trigonal ordered CdS₀.₅Se₀.₅ (P3m1) by vdW-DF-C09 => atomic volume 27 Å³ per atom
orthorhombic Sc₂YInN₄ (Pmm2) by GGA-PBE => atomic volume 13 Å³ per atom